{"compound": "gas-phase reaction TiCl(OH)3 → Ti(OH)3 + Cl", "method": "a collision-limit estimate on r²SCAN-D4//PBE0-D3(BJ)", "remark": "not checked against measurements", "log10 of an upper bound on the high-pressure rate constant in s⁻¹ (200 °C)": -31.3, "log10 of an upper bound on the high-pressure rate constant in s⁻¹ (300 °C)": -22.9, "log10 of an upper bound on the high-pressure rate constant in s⁻¹ (400 °C)": -17.0}
{"compound": "neutral Li atom interacting with a neutral Ge atom in vacuum", "system": "lowest electronic state found, positive if the Ge end is positive", "method": "scalar-relativistic r²SCAN", "dipole moment (0.3 Å apart) [D]": -0.96, "dipole moment (0.35 Å apart) [D]": -1.18, "dipole moment (0.4 Å apart) [D]": -1.44, "dipole moment (0.45 Å apart) [D]": -1.73, "dipole moment (0.5 Å apart) [D]": -1.96, "dipole moment (0.6 Å apart) [D]": -2.02}
{"compound": "amorphous Al2O3 with 7.2 OH per nm²", "system": "reaction Mo(C6H6)2 → Mo(C6H6)* + C6H6 at a full inhibitor layer of acetic acid (bound by AcOH + OH* → C2H3O2* + H2O; 5.4 per nm²), less one molecule per cell,, 1.11 nm² cell", "method": "HSE06-D3(BJ)//r²SCAN+rVV10", "remark": "not checked against measurements; a lower path may exist; an unconfirmed saddle; one patch of a glass that a learned potential made; the reference layer relaxed to a lower form; the slab has a lower form", "activation barrier (from the adsorbed state) [eV]": 1.82}
{"compound": "amorphous InGaZnO4 of low density (4.75 g/cm³)", "system": "In atom (bonded to 5 O at 2.09 to 2.18 Å), defect-free, quenched sample 6", "method": "HSE06 on r²SCAN geometries", "remark": "such values missed their lab check, which had only other elements; a learned potential made the glass", "quadrupole coupling C_Q of ¹¹⁵In [MHz]": 124}
{"compound": "amorphous multicomponent oxide with In, Ga and Zn cations in a mole ratio of 2:1:2", "system": "Zn atom (bonded to 5 O; 2.95 Å from the defect) at an O vacancy holding one H (charge +1; as H on metal; the missing O was bonded to 2 Ga and 1 Zn; nearest metals Ga at 1.8 Å, Zn at 2.1 Å, Ga at 2.3 Å, Zn at 2.9 Å and In at 3.2 Å)", "method": "r2SCAN", "remark": "such values missed their lab check; a learned potential made the glass", "quadrupole coupling C_Q of ⁶⁷Zn [MHz]": -18.4, "field-gradient asymmetry η": 0.42}
{"compound": "TeBr⁻ + H dissociation channel of electron attachment to an isolated TeHBr molecule", "method": "ωB97M-V//ωB97X-D3(BJ)", "remark": "not checked against measurements", "thermochemical threshold energy at 0 K [eV]": 0.20}
{"compound": "V_O near the nitrided SiO₂/polar-face 4H-SiC interface", "system": "3.9 Å into the amorphous SiO2 from interface 1, the Si face, (0001), of 4H-SiC against nitrided SiO2, at a site bonded to 2 Si, Fermi level at the VBM of 4H-SiC, against O2 molecules", "method": "r2SCAN", "remark": "one site in one model; not converged with the cell's size; not checked against measurements", "formation energy (charge +2) [eV]": 6.31}
{"compound": "second transition state in the aqueous oxidation of the Si-Ge bond of Si(GeH3)(OH)2-GeH3 (a cluster model of SiGe) by H2O2 with H3O⁺", "system": "3 further explicit waters, etchant at 1 mol/L, its parts already together, multistep oxidation; at this point: Ge-O forms, Si-Ge breaks, O-O breaks and H transfer", "method": "ωB97M-V/SMD//B3LYP-D4", "Si-Ge Wiberg bond order (bond to the leaving group)": 0.68, "intrinsic atomic orbital charge on the central Si [e]": 1.24, "intrinsic atomic orbital charge on the leaving Ge [e]": 0.12}
{"compound": "zinc-blende InP", "space_group": "F-43m", "system": "Sb on In's site", "method": "r²SCAN+rVV10 with HSE06 band edges", "transition level above valence band (+2/+1) [eV]": 0.72, "transition level below conduction band (+2/+1) [eV]": 0.69, "transition level above valence band (+1/0) [eV]": 1.15, "transition level below conduction band (+1/0) [eV]": 0.27}
{"compound": "the gas-phase ion-pair formation e⁻ + disilazane → NSi2H6⁺ (rearranged) + H⁻ + e⁻", "method": "B2GP-PLYP-D3(BJ)//ωB97X-D3(BJ)", "remark": "not checked against measurements", "thermochemical threshold energy at 0 K [eV]": 9.81}
{"compound": "single C-for-Ni substitution 0.1 Å under the mixed Ni–Si termination of NiSi(010)", "system": "axes b < a < c, C relaxes off the site", "method": "r²SCAN+rVV10 on rescaled rev-vdW-DF2 geometries", "remark": "the same calculation in rev-vdW-DF2 missed its lab check on pure metals; a host atom moved far off its site", "substitution energy (C taken from gaseous CH4 minus 2 H2, Ni returned to ferromagnetic solid Ni) [eV]": 2.77, "segregation energy (from the like site 5.0 Å deep, negative if this site is favored) [eV]": -1.95}
{"compound": "amorphous multicomponent oxide with In, Ga and Zn cations in a mole ratio of 2:3:1", "system": "O atom (bonded to 3 In at 2.03 to 2.12 Å), defect-free, quenched sample 2", "method": "r²SCAN with semicore states", "remark": "such values missed their lab check; a learned potential made the glass", "quadrupole coupling C_Q of ¹⁷O [MHz]": 4.98}
{"compound": "the first transition state in the aqueous cleavage of the Ge-S bond of Ge(OH)3-SGeH3 (a cluster model of sulfur-passivated germanium) by HF with H3O⁺", "system": "3 further explicit waters, etchant at 1 mol/L, its parts already together, associative path; at this point: Ge-F forms and H transfer", "method": "B3LYP-D4/C-PCM", "Ge-S distance (bond to the leaving group) [Å]": 2.206, "magnitude of the imaginary frequency [cm-1]": 179, "Ge-F distance (forming bond) [Å]": 2.285, "angle between the forming bond and the bond to the leaving group [degrees]": 80}
{"compound": "organosilicate glass (SiCOH) with two methyl groups to three Si (modelled as Si27C18O45H54)", "system": "reaction Si-CH3 + CH3OH → Si-OCH3 + CH4 of one molecule with one Si-CH3 bond, at one 1.85 Å bond picked as typical, with the attacked Si bonded to 3 O and 1 C, and the leaving C to 3 H and 1 Si at angles of 111°, 111° and 111° to the bond", "method": "transition-state theory on r²SCAN+rVV10", "remark": "not checked against measurements; the glass is a bond-switching model; may be several orders of magnitude too high; no tunnelling or back reaction", "log10 of the rate constant in s⁻¹ (once the molecule is beside the bond, 25 °C)": -22.8, "log10 of the rate per bond in s⁻¹ (in equilibrium with the gas at 1 bar, 25 °C)": -25.1}
{"compound": "gas-phase dissociative electron attachment e⁻ + Sn(OH)(acac) → Sn(OH) + acac⁻", "system": "acac: acetylacetonato", "method": "PBE0-D3(BJ)//ωB97X-D3(BJ)", "remark": "not checked against measurements", "thermochemical threshold energy at 0 K [eV]": 1.15}
{"compound": "pristine p(2×2)-reconstructed Si(100) with buckled dimers", "system": "C atom (bonded to 3 H and N; one of 2 alike) of intact adsorbed SiMe3(NMe2), coverage 0.85 per nm²", "method": "r²SCAN ΔSCF on r²SCAN+rVV10 geometries", "remark": "not checked against measurements", "core-level C 1s binding-energy shift (relative to C bonded to 3 H and N in gaseous SiMe3(NMe2)) [eV]": -0.03, "initial-state part of the C 1s shift (relative to C bonded to 3 H and N in gaseous SiMe3(NMe2)) [eV]": 1.96, "final-state (screening) part of the C 1s shift (relative to C bonded to 3 H and N in gaseous SiMe3(NMe2)) [eV]": -1.99}
{"compound": "Al + Al system (two neutral atoms in free space)", "system": "lowest electronic state found, spin-unrestricted", "method": "scalar-relativistic r²SCAN", "net number of unpaired spins (0.1 Å apart)": 2, "net number of unpaired spins (0.125 Å apart)": 2, "net number of unpaired spins (0.15 Å apart)": 2, "net number of unpaired spins (0.2 Å apart)": 0.00, "net number of unpaired spins (0.25 Å apart)": 0.00, "net number of unpaired spins (0.3 Å apart)": 0.00}
{"compound": "alpha-quartz SiO₂", "space_group": "P3₂21", "system": "substitutional N impurity at the O site complexed with a substitutional C impurity at the O site, charge +1, C1 symmetry, local vibrational mode: the 2nd highest of 2, in a phonon gap", "method": "RPBE at r²SCAN's lattice", "remark": "its lab check passed, but had no case like this; may lie within the host's longitudinal optical band", "harmonic wavenumber [cm-1]": 884}
{"compound": "single H substituting for one O in amorphous In–W oxide of composition In:W = 14:1", "system": "charge -1, with H bonded to In at 1.99 Å, In at 2.00 Å, and 2.50 Å from the nearest O", "method": "r2SCAN", "remark": "a learned potential made the glass; this method's wavenumbers just missed their lab check", "highest harmonic wavenumber of H [cm-1]": 1166, "Bader charge of H [e]": -0.51}
{"compound": "amorphous In-Ga-Zn oxide (In:Ga:Zn = 1:1:4)", "system": "O atom (bonded to 1 In and 3 Zn; 3.35 Å from the defect) at an O vacancy (charge +2; the missing O was bonded to 1 In, 1 Ga and 2 Zn; nearest metals Zn at 1.7 Å, Zn at 2.1 Å, Ga at 2.3 Å, In at 2.7 Å and Zn at 3.1 Å)", "method": "HSE06 on r²SCAN geometries", "remark": "such values missed their lab check; a learned potential made the glass", "quadrupole coupling C_Q of ¹⁷O [MHz]": -2.20}
{"compound": "4H-SiC", "system": "carbon monovacancy (V_C), 4H polytype, quasi-cubic (k) C site, charge +2, no free-carrier scattering, 1e20 defects/cm³, averaged over directions", "method": "HSE06 (partly with r²SCAN force constants) + T-matrix and Boltzmann transport", "remark": "the same calculation in r2SCAN missed its lab check on dopants that give free carriers; the defect's scattering is probably a little low; from a small supercell, whose images affect the defect strongly; a lower structure may have been missed; this charge state may not be the stable one", "lattice thermal conductivity at 200 K [W/(m K)]": 320, "lattice thermal conductivity at 400 K [W/(m K)]": 140, "lattice thermal conductivity at 600 K [W/(m K)]": 96.2}
{"compound": "Co(cyclo[CCHCHCHCH])Cp adsorbed on Co/Si-terminated CoSi(100)", "method": "optB88-vdW//rev-vdW-DF2", "remark": "the same calculation in rev-vdW-DF2 missed its lab check", "formation energy (against Co(s), CH4(g) and H2(g)) [eV]": 10.10}
{"compound": "bare Ru(0001) slab", "system": "reaction Ti(NMe2)4 → Ti(NMe2)3* + NMe2* (Ti(NMe2)4 = tetrakis(dimethylamido)titanium) at a full inhibitor layer of acetic acid (bound by AcOH → C2H3O2* + ½ H2; 7.6 per nm²), 1.57 nm² cell, gas at 10 Pa", "method": "transition-state theory on optB88-vdW//r²SCAN+rVV10", "remark": "not checked against measurements; from a constrained structure, not a true saddle; its electronic state is in doubt; the final products' energy is unknown; the inhibitors move aside, over an unknown barrier; with estimated vibrations", "log10 of the net rate per site in s⁻¹, ignoring competing reactions (150 °C)": -75.2, "log10 of the net rate per site in s⁻¹, ignoring competing reactions (250 °C)": -62.1, "log10 of the net rate per site in s⁻¹, ignoring competing reactions (350 °C)": -53.2}
{"compound": "gas-phase dissociative ionization e⁻ + AlH2(iPr) → AlH(iPr)⁺ + H + 2 e⁻", "method": "CCSD(T)//ωB97X-D3(BJ)", "remark": "not checked against measurements", "thermochemical threshold energy at 0 K [eV]": 10.03}